Simulation summary

pristine copper (111) substrate, surface Cu atom (bonded to 9 Cu, and to I and Zr of the adsorbate; 0.1 Å above the adsorbate-free surface's top heavy atom; one of 2 alike) beside intact adsorbed ZrI4, adsorbed at an areal density of 1.14/nm² / r²SCAN on r²SCAN+rVV10 geometries / ground-state partial charge on Cu from Bader analysis 0.03 e / net Bader charge of the core-ionized copper atom, core-hole charge included 0.54 e